DFT results

Within MACE-MPA-0 (machine-learned potential), a neutral Te vacancy (next to 4 Te and 2 Zr) in a sheet of ZrTe5 (36-atom cell, Zr-rich) is found to have an energy of formation of 0.6 eV.
Within r²SCAN, the scandium aluminum nitride Sc₅AlN₆ in P31m, trigonal (remark: doubtful: it includes the strain energy of another functional's geometry) is found to have an E_form of -1.9 eV/atom.
an ordered TiGe₀.₅Si₁.₅(100) slab in C2, monoclinic (6.4 Å film) was studied in vdW-DF-C09 (remark: doubtful: it includes the strain energy of another functional's geometry), where its surface energy equals 2.2 J m-2.
a gamma′-Ni₃Ga(111) slab (8.1 Å film) was studied in PBEsol, where its surface energy equals 1.9 J m-2.